Computed values

optB88-vdW gives Ca4La3YZn4 (Cm) (remark: doubtful: it includes the strain energy of another functional's geometry) an enthalpy of mixing ΔH_mix from the I4mm end members CaLaZn and CaYZn of 5.359 meV per atom.